Relaxed structures from a DFT study of these cases:
- a Ga vacancy with added 2 H near the interface of Al2O3 on GaN(0001)
- a Ga vacancy near the interface of Al2O3 on GaN(0001)

They can include metastable forms and reference structures, such as a clean host or a free molecule. Learned potentials proposed many of the starting structures, and made any amorphous part.

A periodic cell (Al52Ga74H6N75O79, charge -1), relaxed in r2SCAN:
286
Lattice="11.4785 0 0 -0.4415 11.47 0 -0.3313 -0.3754 23.6772" pbc="T T T"
N 7.862 5.503 0.037
N 0.796 10.094 0.033
N 8.741 2.464 0.109
N 2.526 4.012 0.076
N 10.954 4.791 0.125
N 6.54 0.18 0.229
N 0.337 1.695 0.188
N 4.75 6.27 0.169
N 1.685 7.068 0.248
N 6.964 8.56 0.15
N 3.907 9.37 0.19
N 10.046 7.839 0.288
N 9.156 10.897 0.28
Ga 5.16 1.491 0.677
Ga 2.159 2.202 0.703
Ga 7.355 3.745 0.68
Ga 2.546 10.633 0.747
Ga 10.474 3.015 0.774
Ga 4.312 4.474 0.755
Ga 1.226 5.249 0.803
Ga 9.576 6.011 0.807
Ga 6.556 6.756 0.777
Ga 3.482 7.578 0.821
Ga 0.343 8.363 0.833
Ga 5.671 9.835 0.83
Ga 10.968 11.344 0.798
Ga 8.3 0.739 0.852
Ga 8.685 9.09 0.886
N 5.185 1.454 2.662
N 2.111 2.215 2.668
N 10.499 2.983 2.719
N 7.394 3.74 2.674
N 4.306 4.5 2.712
N 1.227 5.274 2.739
N 6.529 6.797 2.731
N 2.54 10.633 2.706
N 10.952 11.386 2.736
N 8.285 0.704 2.774
N 9.61 6.025 2.75
N 3.437 7.572 2.752
N 0.353 8.34 2.762
N 8.721 9.101 2.803
N 5.65 9.866 2.76
Ga 3.431 0.95 3.344
Ga 5.638 3.228 3.341
Ga 6.506 0.196 3.374
Ga 0.352 1.711 3.36
Ga 8.723 2.496 3.378
Ga 2.547 3.989 3.368
Ga 10.941 4.761 3.392
Ga 7.839 5.51 3.37
Ga 4.761 6.284 3.368
Ga 1.671 7.055 3.398
Ga 10.058 7.813 3.395
Ga 6.955 8.579 3.413
Ga 3.87 9.366 3.375
Ga 0.794 10.121 3.404
Ga 9.175 10.895 3.399
N 6.513 0.194 5.317
N 3.422 0.954 5.297
N 0.343 1.711 5.31
N 8.733 2.482 5.329
N 5.639 3.238 5.296
N 2.537 3.998 5.32
N 10.94 4.762 5.335
N 7.843 5.528 5.314
N 4.755 6.302 5.314
N 1.66 7.054 5.334
N 10.058 7.818 5.334
N 6.962 8.599 5.347
N 3.868 9.366 5.316
N 0.78 10.117 5.34
N 9.174 10.894 5.337
Ga 4.31 4.514 5.942
Ga 11.38 -0.068 5.979
Ga 8.282 0.692 5.974
Ga 5.184 1.462 5.956
Ga 2.099 2.217 5.98
Ga 10.503 2.981 5.985
Ga 7.401 3.752 5.967
Ga 1.22 5.279 6.003
Ga 9.608 6.037 5.979
Ga 6.527 6.808 5.967
Ga 3.423 7.578 5.967
Ga 0.34 8.325 6.001
Ga 8.744 9.101 5.986
Ga 5.632 9.88 5.972
Ga 2.548 10.642 5.963
N -0.095 -0.07 7.92
N 8.28 0.683 7.923
N 5.172 1.469 7.898
N 2.089 2.216 7.936
N 10.507 2.968 7.939
N 7.403 3.753 7.912
N 4.307 4.527 7.881
N 9.604 6.028 7.91
N 6.538 6.83 7.903
N 3.417 7.589 7.899
N 0.341 8.329 7.935
N 8.759 9.108 7.916
N 5.628 9.899 7.913
N 2.542 10.649 7.899
N 1.207 5.279 7.954
Ga 5.624 3.25 8.524
Ga 4.758 6.325 8.508
Ga 6.982 8.634 8.536
Ga 3.857 9.369 8.545
Ga 0.784 10.11 8.537
Ga 6.5 0.218 8.576
Ga 3.42 0.945 8.576
Ga 0.333 1.683 8.618
Ga 8.728 2.466 8.551
Ga 2.555 4.007 8.556
Ga 10.903 4.769 8.59
Ga 7.846 5.547 8.576
Ga 10.066 7.799 8.647
Ga 9.185 10.885 8.582
Ga 1.661 7.082 8.661
N 4.796 6.338 10.424
N 6.463 0.275 10.532
N 3.396 0.935 10.531
N 8.728 2.459 10.488
N 5.613 3.258 10.456
N 2.588 3.978 10.512
N 7.801 5.523 10.534
N 9.984 7.753 10.521
N 6.967 8.697 10.463
N 3.849 9.382 10.482
N 0.825 10.159 10.477
N 9.198 10.896 10.529
N 0.321 1.639 10.609
N 10.876 4.749 10.561
N 1.731 7.023 10.567
H 0.62 9.189 10.742
Ga 1.22 5.283 11.011
Ga 10.469 2.948 11.132
Ga 7.382 3.728 11.056
Ga 4.36 4.585 11.063
Ga 6.519 6.888 11.066
Ga 3.443 7.583 11.094
Ga 8.804 9.087 11.087
Ga 5.617 9.932 11.071
Ga 8.27 0.674 11.184
Ga 5.11 1.544 11.194
Ga 2.101 2.219 11.154
Ga 9.547 6.075 11.239
Ga 2.557 10.62 11.191
Ga -0.538 11.275 11.288
H 0.242 7.785 12.359
H 8.312 0.628 12.72
O 6.582 7.396 12.843
O 7.303 3.34 12.884
O 4.792 4.799 12.915
O 1.111 4.961 12.857
O 3.892 7.525 12.904
O 9.073 8.981 12.95
O 5.322 10.019 12.892
O 4.671 2.005 12.999
O 1.832 2.363 13.001
O 10.403 2.967 13.089
O 9.03 6.137 13.148
O -0.24 10.684 13.079
O 2.553 10.824 13.076
O 0.208 7.764 13.337
Al 8.143 7.677 13.653
Al 5.613 3.345 13.758
Al 0.555 3.484 13.766
Al 5.298 8.4 13.801
Al 8.737 2.9 13.882
Al 4.056 6.082 13.913
Al 0.873 6.254 14.007
Al 4.142 10.896 13.964
Al 10.543 9.223 14.079
Al 1.132 11.124 14.281
Al 2.979 2.349 14.382
O 8.666 1.338 14.77
O 2.468 6.159 14.783
O -0.297 5.201 14.874
Al 9.342 5.738 14.905
O 6.966 8.628 14.865
O 5.56 0.476 15.001
O 4.147 3.612 14.998
O 4.252 9.425 14.99
O 5.088 6.863 15.082
O 9.63 7.629 15.131
O 3.1 0.71 15.184
O 0.437 0.773 15.165
O 6.652 2.98 15.242
O 8.959 4.025 15.181
O 0.711 9.624 15.236
O 9.45 10.262 15.241
O 1.446 3.097 15.309
Al 10.165 0.518 15.374
Al 7.037 1.182 15.594
O 7.532 5.947 15.694
Al 7.962 9.646 15.944
Al 6.503 7.329 16.132
Al 7.461 4.224 16.297
Al 4.515 0.843 16.494
Al 2.451 6.495 16.517
Al 0.686 1.994 16.602
O 7.257 11.096 16.566
Al 4.34 3.958 16.723
Al -0.154 5.097 16.662
Al 4.082 9.166 16.675
O 10.366 1.484 16.827
O 0.76 6.542 16.869
O 2.607 8.218 16.858
Al 0.976 9.07 16.883
O 9.736 5.839 16.999
Al 9.605 7.622 17.02
O 7.965 8.295 17.107
O 6.156 1.444 17.213
O 3.824 2.362 17.283
O 5.917 4.516 17.38
O 3.227 5.208 17.435
O 5.335 8.062 17.365
O 10.767 8.897 17.447
O 0.07 3.582 17.5
O 3.991 10.762 17.471
O 8.515 3.821 17.78
Al 9.562 2.454 18.02
Al 7.15 0.366 18.08
O 1.531 1.391 18.111
O 1.559 9.848 18.47
O 8.507 1.182 18.749
Al 9.06 5.366 18.707
Al 3.3 2.314 18.965
O 9.693 7.24 19.038
Al 5.075 7.68 19.074
Al 10.268 9.298 19.126
Al 1.538 -0.026 19.196
Al 5.89 4.636 19.201
O 5.914 10.801 19.263
O -0.625 11.021 19.306
Al 0.321 3.477 19.377
O 2.145 3.672 19.371
O 10.716 4.968 19.444
Al 2.932 5.32 19.38
O 4.65 6.015 19.43
O 3.752 8.819 19.433
O 8.686 10.13 19.367
Al 4.099 10.659 19.367
O 10.573 2.205 19.49
O 1.673 6.644 19.458
O 3.4 0.603 19.608
Al 9.872 0.505 19.68
O 4.808 3.27 19.678
O 7.533 5.209 19.71
Al 1.947 8.45 19.652
Al -0.196 6.674 19.828
O 6.503 8.096 19.945
Al 7.118 9.687 19.868
O 0.122 8.509 20.09
O 1.583 -0.28 21.135
O 6.734 2.089 21.341
O 0.534 3.626 21.311
O 3.044 5.143 21.307
O 3.984 10.626 21.332
O 9.328 0.638 21.411
O 5.805 4.774 21.535
O 2.045 8.651 21.474
O 3.405 2.287 21.558
Al 5.239 2.941 21.56
O 8.964 3.861 21.579
O 10.786 6.319 21.564
O 7.242 9.764 21.639
Al 3.166 0.46 21.68
Al 7.601 5.135 21.657
O 8.021 6.923 21.728
O 4.831 7.646 21.745
O 10.025 9.267 21.737
Al 0.48 9.594 21.766
Al 8.348 2.138 21.902
Al 2.235 3.645 21.864
Al 10.609 4.52 21.924
Al 6.633 8.074 21.895
Al 4.478 5.899 21.987
Al 3.668 9.008 22.016
Al 9.628 7.53 22.141
Al 8.765 10.484 22.141
H -0.016 1.301 22.844
H 6.242 -0.225 22.885
H 1.353 6.719 22.905
N 5.261 2.871 23.648
N 3.092 0.516 23.652

A periodic cell (Al52Ga74H6N75O79, charge +4, net moment 1 μB), relaxed in r2SCAN:
286
Lattice="11.4785 0 0 -0.4415 11.47 0 -0.3313 -0.3754 23.6772" pbc="T T T"
N 7.878 5.5 0.044
N 8.761 2.459 0.103
N 2.539 4.016 0.096
N 0.814 10.093 0.052
N 6.556 0.18 0.243
N 0.353 1.7 0.201
N 10.969 4.794 0.164
N 4.762 6.269 0.18
N 6.981 8.56 0.166
N 3.922 9.367 0.225
N 1.698 7.074 0.277
N 10.061 7.842 0.3
N 9.178 10.905 0.273
Ga 5.179 1.49 0.686
Ga 2.171 2.205 0.717
Ga 7.374 3.742 0.675
Ga 10.488 3.012 0.786
Ga 4.328 4.477 0.762
Ga 1.242 5.259 0.827
Ga 9.586 6.02 0.822
Ga 6.57 6.758 0.782
Ga 3.495 7.577 0.845
Ga 5.689 9.839 0.844
Ga 2.561 10.636 0.763
Ga 10.985 11.351 0.802
Ga 8.317 0.739 0.851
Ga 0.355 8.369 0.854
Ga 8.704 9.101 0.889
N 5.195 1.469 2.676
N 2.12 2.231 2.688
N 10.508 2.997 2.737
N 7.404 3.753 2.678
N 4.317 4.516 2.724
N 6.538 6.813 2.744
N 2.549 10.652 2.728
N 8.297 0.719 2.783
N 1.239 5.295 2.767
N 9.619 6.048 2.777
N 3.447 7.589 2.784
N 0.362 8.361 2.796
N 8.735 9.121 2.823
N 5.659 9.883 2.782
N 10.964 11.404 2.751
Ga 3.44 0.967 3.347
Ga 5.648 3.244 3.334
Ga 6.518 0.214 3.37
Ga 0.362 1.728 3.364
Ga 8.732 2.511 3.37
Ga 2.559 4.005 3.364
Ga 10.95 4.776 3.383
Ga 7.843 5.525 3.359
Ga 4.774 6.299 3.365
Ga 1.682 7.075 3.407
Ga 10.068 7.836 3.402
Ga 6.963 8.596 3.404
Ga 3.878 9.389 3.378
Ga 0.804 10.148 3.408
Ga 9.189 10.919 3.393
N 6.52 0.223 5.334
N 3.421 0.982 5.319
N 0.348 1.74 5.337
N 8.737 2.513 5.34
N 5.64 3.268 5.304
N 2.541 4.032 5.332
N 10.946 4.79 5.347
N 7.844 5.558 5.324
N 4.767 6.335 5.331
N 3.865 9.407 5.345
N 1.668 7.092 5.373
N 10.068 7.856 5.388
N 6.964 8.631 5.363
N 0.785 10.161 5.372
N 9.187 10.933 5.356
Ga 5.184 1.493 5.937
Ga 7.399 3.779 5.942
Ga 4.313 4.546 5.924
Ga 9.607 6.048 5.934
Ga 3.445 7.615 5.946
Ga 8.731 9.156 5.942
Ga 11.386 -0.03 5.988
Ga 8.287 0.728 5.957
Ga 2.107 2.254 5.97
Ga 10.505 3.01 5.969
Ga 1.224 5.303 5.978
Ga 6.534 6.84 5.953
Ga 0.366 8.383 5.981
Ga 5.632 9.914 5.958
Ga 2.547 10.682 5.977
N 8.289 0.719 7.937
N 5.163 1.504 7.896
N 2.09 2.276 7.95
N 7.398 3.795 7.907
N 4.301 4.577 7.882
N 9.599 6.065 7.922
N 6.552 6.88 7.926
N 3.436 7.639 7.911
N 8.748 9.174 7.939
N 5.624 9.932 7.933
N -0.095 -0.02 7.979
N 10.502 3.025 7.95
N 1.201 5.328 7.967
N 0.357 8.406 8.014
N 2.52 10.695 7.962
Ga 10.043 7.856 8.352
Ga 6.496 0.262 8.531
Ga 8.72 2.515 8.514
Ga 5.613 3.288 8.48
Ga 2.557 4.06 8.544
Ga 7.832 5.57 8.546
Ga 4.772 6.358 8.481
Ga 1.698 7.105 8.541
Ga 6.973 8.682 8.518
Ga 3.851 9.424 8.536
Ga 3.414 1.011 8.574
Ga 0.341 1.759 8.6
Ga 10.908 4.809 8.577
Ga 0.777 10.204 8.612
Ga 9.187 10.948 8.586
N 5.583 3.303 10.415
N 4.806 6.387 10.418
N 6.464 0.311 10.491
N 3.382 1.039 10.55
N 8.707 2.528 10.469
N 2.572 4.096 10.524
N 7.779 5.555 10.532
N 1.81 7.055 10.532
N 10.065 7.582 10.508
N 6.99 8.754 10.493
N 3.805 9.463 10.516
N 0.33 1.777 10.605
N 10.868 4.811 10.591
O 0.818 10.438 10.617
N 9.242 10.978 10.592
H 1.186 7.804 10.829
Ga 7.316 3.744 11.039
Ga 10.436 2.991 11.125
Ga 4.364 4.623 11.054
Ga 1.208 5.309 11.105
Ga 6.521 6.918 11.07
Ga 3.554 7.655 11.112
N 10.891 8.155 11.118
Ga 5.579 10.014 11.065
Ga 8.217 0.798 11.154
Ga 5.13 1.585 11.153
Ga 2.106 2.339 11.179
Ga 2.572 10.761 11.219
Ga -0.112 0.066 11.358
Ga 9.429 5.788 11.417
Ga 8.507 9.458 11.373
H 8.265 0.577 12.679
H 0.062 7.79 12.744
O 6.638 7.425 12.826
O 7.252 3.357 12.857
O 4.769 4.738 12.913
O 0.991 5.177 12.924
O 3.967 7.565 12.9
O 5.416 10.056 12.916
O 4.815 1.834 12.963
O 1.761 2.583 13.008
O 9.181 8.916 12.992
O 10.299 2.975 13.065
O 9.017 6.097 13.214
O 2.554 10.89 13.179
O -0.034 0.018 13.467
Al 8.151 7.632 13.72
O 0.258 7.83 13.701
Al 5.552 3.257 13.755
Al 0.373 3.674 13.762
Al 8.621 2.866 13.883
Al 4.131 6.086 13.874
Al 5.36 8.395 13.851
Al 4.232 10.892 13.957
Al 1.151 11.166 14.277
Al 0.882 6.262 14.367
Al 2.719 2.525 14.498
Al 10.488 8.984 14.502
O 8.558 1.244 14.698
O 2.616 6.098 14.747
O 11.029 5.061 14.813
Al 10.147 0.427 14.887
O 7.008 8.565 14.88
O 4.102 3.512 15.026
Al 9.269 5.639 15.027
O 5.16 6.851 15.047
O 4.317 9.444 15.008
O 5.2 0.588 15.173
O 6.612 2.898 15.212
O 8.893 3.919 15.21
O 9.562 7.559 15.212
O 1.296 3.304 15.331
O 0.585 9.822 15.309
O 9.391 10.213 15.284
O 2.198 0.983 15.354
Al 6.914 1.119 15.577
O 7.535 5.859 15.779
Al 7.912 9.594 16.017
O 10.815 1.362 16.245
Al 6.511 7.261 16.188
Al 7.435 4.088 16.361
O 0.808 6.419 16.371
O 6.982 10.974 16.423
Al 2.554 6.5 16.469
Al 1.004 1.993 16.63
Al -0.12 4.943 16.587
Al 4.097 9.166 16.708
Al 4.642 0.881 16.845
Al 4.337 3.932 16.756
O 2.565 8.246 16.773
Al 0.999 9.177 16.939
O 9.801 5.744 17.022
Al 9.571 7.522 17.199
O 7.939 8.238 17.154
O 6.265 1.465 17.304
O 3.791 2.347 17.368
O 5.925 4.429 17.408
O 3.229 5.193 17.414
O 5.301 8.001 17.361
O 10.814 8.797 17.423
O 0.018 3.441 17.485
O 4.012 10.739 17.546
Al 9.877 2.315 17.69
O 8.622 3.609 17.724
Al 7.272 0.277 18.03
O 1.57 1.385 18.217
O 8.84 0.939 18.25
O 1.596 9.849 18.49
Al 9.098 5.095 18.702
O 9.734 7.244 19.041
Al 3.323 2.322 19.133
Al 5.084 7.651 19.101
Al 10.306 9.247 19.152
Al 1.577 -0.052 19.27
O 2.129 3.689 19.348
Al 5.899 4.612 19.256
O 1.659 6.64 19.329
O 8.712 10.07 19.326
O 5.999 10.802 19.263
O -0.58 10.961 19.286
O 10.602 2.122 19.37
Al 0.322 3.414 19.439
O 10.77 4.928 19.409
Al 2.925 5.32 19.389
O 4.649 5.984 19.411
O 3.769 8.8 19.424
Al 4.173 10.629 19.468
Al 9.915 0.456 19.601
O 3.469 0.569 19.638
O 4.822 3.252 19.71
O 7.58 5.118 19.67
Al 1.969 8.432 19.676
Al -0.194 6.643 19.845
O 6.521 8.061 19.942
Al 7.162 9.639 19.883
O 0.162 8.477 20.106
O 1.617 -0.308 21.152
O 9.302 0.621 21.313
O 6.764 2.096 21.312
O 0.526 3.579 21.329
O 3.031 5.152 21.303
O 4.024 10.596 21.37
O 3.374 2.283 21.508
O 5.826 4.783 21.505
O 2.075 8.617 21.49
Al 5.271 2.935 21.586
O 8.999 3.849 21.577
O 10.794 6.288 21.564
O 7.276 9.733 21.641
Al 3.19 0.442 21.716
Al 7.632 5.119 21.671
O 8.041 6.902 21.721
O 4.849 7.631 21.745
O 10.05 9.256 21.729
Al 0.502 9.568 21.794
Al 8.372 2.127 21.895
Al 2.231 3.65 21.897
Al 6.653 8.053 21.914
Al 10.625 4.504 21.978
Al 4.483 5.892 22
Al 3.688 8.98 22.061
Al 8.79 10.485 22.129
Al 9.644 7.518 22.151
H 6.256 -0.231 22.899
H 0.006 1.312 22.856
H 1.369 6.728 22.934
N 5.272 2.87 23.638
N 3.111 0.522 23.667

A periodic cell (Al52Ga74H6N75O79, charge +4, net moment 1 μB), relaxed in r2SCAN:
286
Lattice="11.4785 0 0 -0.4415 11.47 0 -0.3313 -0.3754 23.6772" pbc="T T T"
N 7.883 5.495 0.046
N 8.763 2.456 0.101
N 2.542 4.008 0.098
N 0.818 10.091 0.054
N 6.56 0.176 0.242
N 0.356 1.696 0.199
N 10.973 4.791 0.156
N 4.771 6.264 0.177
N 6.987 8.555 0.166
N 3.933 9.366 0.229
N 1.704 7.07 0.272
N 10.069 7.837 0.291
N 9.181 10.903 0.27
Ga 5.183 1.486 0.683
Ga 2.176 2.198 0.709
Ga 7.376 3.737 0.669
Ga 8.32 0.736 0.843
Ga 10.489 3.011 0.774
Ga 4.331 4.473 0.756
Ga 1.246 5.253 0.815
Ga 9.591 6.017 0.81
Ga 6.575 6.754 0.777
Ga 3.503 7.572 0.83
Ga 0.359 8.366 0.843
Ga 5.699 9.836 0.841
Ga 2.566 10.63 0.758
Ga 10.987 11.346 0.794
Ga 8.71 9.096 0.876
N 5.196 1.466 2.677
N 2.12 2.227 2.684
N 10.505 2.995 2.731
N 7.403 3.749 2.677
N 4.317 4.513 2.723
N 6.538 6.812 2.742
N 2.55 10.647 2.732
N 8.294 0.717 2.78
N 1.238 5.289 2.759
N 9.617 6.043 2.77
N 3.449 7.584 2.774
N 0.361 8.357 2.794
N 8.733 9.118 2.815
N 5.662 9.881 2.782
N 10.961 11.402 2.751
Ga 3.442 0.968 3.335
Ga 0.361 1.73 3.348
Ga 5.648 3.241 3.329
Ga 7.84 5.52 3.348
Ga 6.517 0.212 3.369
Ga 8.73 2.508 3.365
Ga 2.559 4.002 3.356
Ga 10.95 4.773 3.371
Ga 4.774 6.296 3.358
Ga 1.686 7.067 3.387
Ga 10.061 7.832 3.383
Ga 6.963 8.592 3.399
Ga 3.882 9.381 3.364
Ga 0.802 10.145 3.397
Ga 9.181 10.916 3.379
N 6.513 0.222 5.338
N 3.421 0.986 5.312
N 0.343 1.745 5.325
N 8.731 2.509 5.34
N 5.636 3.266 5.302
N 2.538 4.027 5.329
N 10.942 4.787 5.338
N 7.833 5.554 5.315
N 4.761 6.334 5.327
N 3.867 9.397 5.336
N 9.17 10.932 5.348
N 1.669 7.081 5.356
N 10.053 7.853 5.374
N 6.959 8.63 5.364
N 0.779 10.16 5.383
Ga 11.361 -0.014 5.947
Ga 5.182 1.496 5.938
Ga 7.393 3.777 5.939
Ga 4.311 4.544 5.917
Ga 9.595 6.039 5.913
Ga 6.528 6.837 5.949
Ga 3.439 7.609 5.942
Ga 0.354 8.355 5.927
Ga 8.722 9.156 5.939
Ga 2.566 10.684 5.934
Ga 8.276 0.728 5.964
Ga 2.101 2.252 5.963
Ga 10.496 3.011 5.962
Ga 1.22 5.297 5.97
Ga 5.629 9.913 5.959
N 5.152 1.508 7.902
N 2.078 2.267 7.946
N 10.492 3.02 7.945
N 7.389 3.795 7.906
N 4.296 4.578 7.874
N 9.583 6.055 7.892
N 6.54 6.882 7.921
N 3.418 7.637 7.912
N 8.74 9.178 7.945
N 5.608 9.934 7.938
N 2.533 10.698 7.941
N 11.358 -0.006 7.963
N 8.277 0.717 7.951
N 1.194 5.328 7.963
N 0.34 8.383 7.975
Ga 10.02 7.838 8.328
Ga 0.767 10.193 8.332
Ga 6.479 0.265 8.545
Ga 8.71 2.518 8.521
Ga 5.606 3.294 8.488
Ga 2.556 4.054 8.53
Ga 7.822 5.572 8.544
Ga 4.76 6.358 8.482
Ga 6.96 8.682 8.518
Ga 3.844 9.412 8.545
Ga 3.406 1.016 8.578
Ga 0.329 1.766 8.609
Ga 10.892 4.809 8.559
Ga 1.684 7.104 8.552
Ga 9.173 10.949 8.612
N 5.579 3.319 10.423
N 4.787 6.394 10.415
N 6.423 0.318 10.513
N 8.696 2.541 10.475
N 2.577 4.075 10.499
N 7.788 5.577 10.525
N 1.788 7.037 10.54
N 10.076 7.593 10.462
N 6.965 8.759 10.486
N 3.78 9.448 10.527
N 3.358 1.026 10.555
N 0.311 1.795 10.613
N 10.85 4.831 10.559
N 9.222 11.002 10.626
O 0.785 10.478 10.821
Ga 7.315 3.772 11.044
H 1.131 7.672 10.986
N 10.818 8.311 11.017
H 0.43 9.577 10.993
Ga 10.42 3.035 11.137
Ga 4.35 4.634 11.073
Ga 1.2 5.274 11.052
Ga 6.506 6.916 11.067
Ga 3.528 7.635 11.144
Ga 5.563 10.004 11.075
Ga 8.177 0.823 11.167
Ga 5.102 1.619 11.182
Ga 2.096 2.343 11.192
Ga 2.646 10.777 11.294
Ga 9.442 5.833 11.427
Ga 8.457 9.476 11.393
Ga 11.259 0.195 11.504
H 8.219 0.601 12.692
O 6.6 7.383 12.826
O 7.253 3.386 12.86
O 4.717 4.779 12.923
O 1.007 5.125 12.86
O 3.892 7.531 12.937
O 5.391 10.003 12.921
O 4.722 1.958 12.97
O 1.767 2.569 13.008
O 9.1 8.886 12.968
O 10.314 3.023 13.069
O 9.007 6.063 13.216
O 2.586 10.885 13.207
O -0.022 0.08 13.473
O 0.249 7.899 13.636
Al 8.12 7.591 13.724
Al 5.556 3.324 13.768
Al 0.405 3.691 13.804
Al 8.629 2.889 13.9
Al 5.333 8.323 13.868
Al 4.008 6.059 13.951
Al 4.241 10.813 14.008
Al 0.835 6.378 14.103
Al 1.172 11.171 14.307
Al 10.533 8.896 14.436
Al 2.783 2.516 14.467
O 8.594 1.251 14.69
O 2.455 6.122 14.817
Al 10.16 0.392 14.916
O -0.352 5.181 14.87
O 6.976 8.52 14.882
O 4.12 3.58 15.036
Al 9.298 5.659 15.041
O 4.322 9.391 15.039
O 5.234 0.578 15.132
O 5.111 6.807 15.064
O 6.655 2.899 15.193
O 8.964 3.927 15.224
O 9.531 7.544 15.208
O 9.407 10.165 15.215
O 1.335 3.271 15.319
O 0.596 9.879 15.345
O 2.276 0.983 15.351
Al 6.947 1.107 15.556
O 7.511 5.835 15.721
Al 7.937 9.549 15.98
Al 6.493 7.227 16.192
O 10.849 1.325 16.255
Al 7.464 4.088 16.358
O 7.029 10.954 16.387
Al 1.031 1.996 16.619
Al 2.428 6.477 16.559
Al -0.145 4.984 16.666
Al 4.077 9.128 16.739
Al 4.659 0.87 16.812
Al 4.354 3.957 16.773
O 2.543 8.237 16.784
O 0.752 6.409 16.901
Al 0.981 9.175 16.948
O 9.717 5.735 17.033
Al 9.581 7.526 17.218
O 7.934 8.217 17.153
O 6.289 1.437 17.271
O 3.826 2.346 17.344
O 5.955 4.428 17.415
O 3.26 5.204 17.443
O 5.301 7.975 17.374
O 10.778 8.849 17.418
O 0.009 3.42 17.468
O 4.024 10.733 17.531
Al 9.9 2.295 17.682
O 8.623 3.572 17.728
Al 7.299 0.247 17.997
O 8.86 0.918 18.238
O 1.605 1.391 18.215
O 1.607 9.847 18.499
Al 9.093 5.056 18.701
Al 3.318 2.308 19.092
O 9.765 7.271 19.054
Al 5.096 7.64 19.111
Al 10.316 9.243 19.158
O 6.014 10.794 19.244
Al 1.588 -0.055 19.27
Al 5.909 4.599 19.262
O -0.567 10.963 19.299
O 10.611 2.114 19.371
Al 0.329 3.408 19.431
O 2.136 3.679 19.35
O 10.772 4.92 19.397
Al 2.947 5.307 19.411
O 4.674 5.975 19.447
O 3.789 8.805 19.425
O 8.725 10.073 19.353
O 1.716 6.638 19.451
Al 4.189 10.632 19.457
Al 9.923 0.449 19.602
O 3.484 0.569 19.639
O 4.818 3.244 19.703
O 7.59 5.105 19.678
Al 1.989 8.433 19.693
Al -0.157 6.64 19.823
O 6.534 8.057 19.95
Al 7.169 9.637 19.884
O 0.183 8.486 20.115
O 1.629 -0.298 21.157
O 9.307 0.621 21.317
O 6.764 2.088 21.317
O 0.534 3.57 21.327
O 3.059 5.116 21.321
O 4.048 10.6 21.371
O 3.395 2.272 21.533
O 5.841 4.766 21.512
O 2.093 8.641 21.506
Al 5.267 2.925 21.579
O 9.006 3.842 21.577
O 10.807 6.28 21.552
O 7.276 9.733 21.645
Al 3.206 0.438 21.711
Al 7.641 5.112 21.668
O 8.049 6.895 21.724
O 10.058 9.254 21.733
O 4.859 7.628 21.752
Al 0.512 9.572 21.785
Al 8.374 2.122 21.89
Al 2.24 3.631 21.895
Al 6.663 8.049 21.91
Al 10.635 4.501 21.965
Al 4.501 5.883 21.992
Al 9.659 7.51 22.134
Al 3.708 8.987 22.062
Al 8.795 10.481 22.121
H 6.257 -0.236 22.898
H 0.01 1.306 22.854
H 1.372 6.724 22.928
N 5.277 2.865 23.644
N 3.117 0.514 23.671
